First-principles data

| formula | space group | case | theory | remark | result |
|---|---|---|---|---|---|
| MgHgTe10 | C2/m | at 4 GPa | PW91 | - | density of states within about 0.4 eV of the Fermi level 0.389 states/eV per atom |
| Sn<sub>3</sub>TaSe<sub>8</sub> | P2/m | biaxially strained by +1% in the (010) plane, cell otherwise fixed | PBE+D3(BJ) | - | density of states within about 0.4 eV of the Fermi level 0.240 states/eV per atom; energy relative to the unstrained cell 1.322 meV/atom; mean in-plane stress, positive in tension 0.831 GPa |
| WPbSi2O8 | Pmmm | at 7.5 GPa | PBE | - | density of states within about 0.4 eV of the Fermi level 0.314 states/eV per atom |
| CSi<sub>2</sub> | P3m1 | - | rSCAN | - | density of states within about 0.4 eV of the Fermi level 0.187 states/eV per atom |
| BiSn<sub>5</sub>Cu<sub>3</sub>Au<sub>3</sub> | P3m1 | (0001) in-plane biaxial strain of +2.4% | LDA | - | density of states within about 0.4 eV of the Fermi level 0.385 states/eV per atom |
| Mo1 Se8 Ti1 W2 | Pmm2 | +2% biaxial (010) strain at constant perpendicular cell length | PBE+D3(BJ) | - | density of states within about 0.4 eV of the Fermi level 0.317 states/eV per atom; energy relative to the unstrained cell 10.04 meV/atom; mean in-plane stress, positive in tension 3.981 GPa |
| VNbO4 | P21/c | - | r2SCAN | - | density of states within about 0.4 eV of the Fermi level 0.238 states/eV per atom; spin polarisation near the Fermi level 87.16 %; largest spin moment on one atom 1.415 μB |
| CoRh | R-3m | - | PBE | - | density of states within about 0.4 eV of the Fermi level 1.427 states/eV per atom; spin polarisation near the Fermi level -19.50 %; largest spin moment on one atom 1.737 μB |
| PdPtFe<sub>2</sub> | Pmm2 | collinear AFM, moments changing sign from one (010) plane to the next | r2SCAN | - | density of states within about 0.4 eV of the Fermi level 0.856 states/eV per atom; spin polarisation near the Fermi level -2.17 %; largest spin moment on one atom 3.359 μB |
| ScB<sub>7</sub>P<sub>8</sub> | Pmm2 | - | TPSS | - | density of states within about 0.4 eV of the Fermi level 0.140 states/eV per atom |
| Hf1 Nb1 O8 Ti2 | Cm | (100) plane strained biaxially by +0.8% | r2SCAN | doubtful | density of states within about 0.4 eV of the Fermi level 0.273 states/eV per atom |
| ordered PtSSe<sub>0.5</sub>Te<sub>0.5</sub> | P3m1 | - | r2SCAN+rVV10 | doubtful | density of states within about 0.4 eV of the Fermi level 0.519 states/eV per atom |
| InBN<sub>2</sub> | Cm | - | rev-vdW-DF2 | - | density of states within about 0.4 eV of the Fermi level 0.074 states/eV per atom |
| Sn<sub>6</sub>Cu<sub>2</sub>Ag<sub>3</sub>Co | P-3m1 | - | PBE | - | density of states within about 0.4 eV of the Fermi level 0.455 states/eV per atom |
| PdSe<sub>2</sub> | Pa-3 | uniaxially strained by -2.4% along [110], zero transverse strain | PBE | - | density of states within about 0.4 eV of the Fermi level 0.577 states/eV per atom |
| NbTa<sub>2</sub>Ti<sub>3</sub>C<sub>6</sub> | P3m1 | (0001) in-plane biaxial strain of +1.6% | PBEsol | - | density of states within about 0.4 eV of the Fermi level 0.295 states/eV per atom; energy relative to the unstrained cell 10.08 meV/atom; mean in-plane stress, positive in tension 9.250 GPa |